Task: estimate the HSE result for CGeKO7P (P21, monoclinic).
Answer: theoretical least direct gap 6.32 eV and theoretical band gap with spin-orbit coupling 6.29 eV

Q: What does HSE give for AgCu2I4Rb (I222, orthorhombic)?
A: The theoretical least direct gap is 3.88 eV, the theoretical band gap with spin-orbit coupling is 3.40 eV and the theoretical least direct gap with spin-orbit coupling is 3.72 eV.

Q: What does r²SCAN+U give for KCdPuBr6 (P-31c)?
A: The theoretical least direct gap is 1.99 eV and the theoretical band gap with spin-orbit coupling is 1.84 eV.

Task: estimate the GW (G0W0@r²SCAN) result for Ca3NiMnO6 (R-3c).
Answer: theoretical least direct gap 3.84 eV, theoretical band gap with spin-orbit coupling 3.61 eV, distance between the two spins' valence tops 0.46 eV, distance between the two spins' conduction bottoms 0.13 eV, quasiparticle weight at valence top 0.69 and quasiparticle weight at conduction bottom 0.71